HSE06 (relaxed in HSE06) predicts that H_i in a-In-W-O (In:W = 5:1) (17 electron-trapping sites sampled, Fermi level at the CBM) (remark: a learned potential made the glass; not checked against measurements; single trapped electrons weren't searched, and may be lower in hybrids) has a fraction of sites with stable charge state +1 of 94 % and a fraction of sites with stable charge state -1 of 6 %.